Formula, Symmetry, Case, Method, Remark, Result
monoclinic Ca4IrCu, C2/c, "(001) slab, 10.6 Å slab", optB88-vdW, doubtful: it includes the strain energy of another functional's geometry, specific surface energy 0.81 J m-2
monoclinic CaSnO3, P21/c, "N substituting for O (next to 1 Sn), on 1 of 24 sublattice sites", r2SCAN+D3(BJ)-ATM, -, M_tot per cell 1 μ_B; maximum local spin moment 0.724 μ_B